First-principles data

We ran DFT-PBEsol on ferroferric oxide in Fd-3m (+1.6% biaxial strain in the (110) plane) (remark: not the ground state) and found that its mass per unit volume is 5.808 g/cc, its average nearest-neighbor distance ⟨d_NN⟩ is 1.920 angstrom, its d_min(O–first shell) is 1.910 angstrom, its first-shell O bond distance (max.) is 1.943 angstrom and its ε_zz (z normal to the (110) plane) is -2.132 %. In experiments on unstrained Fe3O4 (Fd-3m), the density is 5.18 g/cm³ (298 K).
When KNbSe3 in R3m is calculated with DFT-PBE, the mass per unit volume is 4.377 g/cc, the average nearest-neighbor distance ⟨d_NN⟩ is 2.648 angstrom, the a-axis lattice constant is 7.259 angstrom, the c is 9.202 angstrom and the average Se-site bond length (first coordination sphere) is 2.402 angstrom.
When NaBaTiBiO6 in F-43m is calculated with DFT-PBEsol, the mass per unit volume is 6.434 g/cc, the average nearest-neighbor distance ⟨d_NN⟩ is 2.147 angstrom, the a-axis lattice constant is 8.092 angstrom and the ⟨d_NN⟩ (Ti site, 6-fold coordination) is 1.950 angstrom.
We ran DFT-PBEsol on Na2LiTe3 in Cmcm and found that its mass per unit volume is 4.144 g/cc, its average nearest-neighbor distance ⟨d_NN⟩ is 3.043 angstrom, its a-axis lattice constant is 14.06 angstrom, its lattice parameter b is 8.158 angstrom, its c is 6.090 angstrom and its average Te-site bond length (first coordination sphere) is 2.983 angstrom.
When cesium tin fluoride in Pm-3m is calculated with DFT-PBEsol, the mass per unit volume is 4.903 g/cc, the average nearest-neighbor distance ⟨d_NN⟩ is 2.550 angstrom, the a-axis lattice constant is 4.710 angstrom and the ⟨d_NN⟩ (F site, 2-fold coordination) is 2.355 angstrom.
When SnTiS2Se2 in P3m1 is calculated with PBE+D3(BJ), the mass per unit volume is 5.076 g/cc, the average nearest-neighbor distance ⟨d_NN⟩ is 2.575 angstrom, the a-axis lattice constant is 3.538 angstrom, the c is 11.73 angstrom and the ⟨d_NN⟩ (Ti site, 6-fold coordination) is 2.536 angstrom.
When MgGeAs2 in Pna21 is calculated with DFT-PBEsol, the mass per unit volume is 4.144 g/cc, the average nearest-neighbor distance ⟨d_NN⟩ is 2.470 angstrom, the a-axis lattice constant is 7.014 angstrom, the lattice parameter b is 8.386 angstrom, the c is 6.726 angstrom and the ⟨d_NN⟩ (As site, 4-fold coordination) is 2.527 angstrom.
We ran DFT (r2SCAN) on ScBa2BiO6 in Fm-3m (P4/mmm order with 100% unlike pairs) and found that its mass per unit volume is 7.006 g/cc, its average nearest-neighbor distance ⟨d_NN⟩ is 2.272 angstrom and its a-axis lattice constant is 8.397 angstrom.
We ran DFT-PBE on PbGe9 in Imm2 and found that its mass per unit volume is 5.582 g/cc, its average nearest-neighbor distance ⟨d_NN⟩ is 2.523 angstrom, its a-axis lattice constant is 4.154 angstrom, its lattice parameter b is 20.85 angstrom, its c is 5.915 angstrom and its ⟨d_NN⟩ (Pb site, 4-fold coordination) is 2.721 angstrom.
When zinc-blende indium(III) arsenide in F-43m (-2% biaxial strain in the (001) plane) is calculated with DFT-PBE, the mass per unit volume is 5.463 g/cc, the average nearest-neighbor distance ⟨d_NN⟩ is 2.657 angstrom, the d_min(In–first shell) is 2.657 angstrom, the first-shell In bond distance (max.) is 2.657 angstrom and the ε_zz (z normal to the (001) plane) is 2.101 %. Measurements on unstrained InAs (F-43m) find a density of 5.68 g/cm³ (300 K).
When SnC5Si2 in Cm is calculated with DFT-PBE, the mass per unit volume is 4.457 g/cc, the average nearest-neighbor distance ⟨d_NN⟩ is 1.738 angstrom, the a-axis lattice constant is 5.286 angstrom, the lattice parameter b is 6.173 angstrom, the c is 5.541 angstrom and the conventional-cell β is 104.5 °.
We ran DFT-PBEsol on Ga4Sb3As in P-43m (-1% uniaxial strain along [001]) and found that its mass per unit volume is 5.520 g/cc, its average nearest-neighbor distance ⟨d_NN⟩ is 2.556 angstrom, its d_min(Sb–first shell) is 2.630 angstrom, its first-shell Sb bond distance (max.) is 2.631 angstrom and its ⟨ε_⊥⟩ is 0.327 %.
When SiPb in Pm-3m is calculated with DFT-PBEsol, the mass per unit volume is 8.556 g/cc, the average nearest-neighbor distance ⟨d_NN⟩ is 3.095 angstrom, the a-axis lattice constant is 3.574 angstrom and the shortest Pb nearest-neighbor distance is 3.095 angstrom.
When SrTi2HfO6 in R32 is calculated with DFT-PBEsol, the mass per unit volume is 6.647 g/cc, the average nearest-neighbor distance ⟨d_NN⟩ is 2.010 angstrom, the a-axis lattice constant is 5.547 angstrom, the c is 12.88 angstrom and the ⟨d_NN⟩ (Ti site, 6-fold coordination) is 2.016 angstrom.
We ran DFT-PBEsol on LaGaTe2H2 in Pmm2 and found that its mass per unit volume is 6.309 g/cc, its average nearest-neighbor distance ⟨d_NN⟩ is 2.362 angstrom, its a-axis lattice constant is 3.550 angstrom, its lattice parameter b is 4.421 angstrom and its ⟨d_NN⟩ (La site, 2-fold coordination) is 2.149 angstrom.
We ran DFT-PBE on nickel monoaluminide in Pnma and found that its mass per unit volume is 5.767 g/cc, its average nearest-neighbor distance ⟨d_NN⟩ is 2.470 angstrom, its a-axis lattice constant is 4.743 angstrom, its lattice parameter b is 4.151 angstrom, its c is 5.012 angstrom and its ⟨d_NN⟩ (Al site, 6-fold coordination) is 2.523 angstrom. When NiAl (Pm-3m) is measured, the density is 5.86 g/cm³.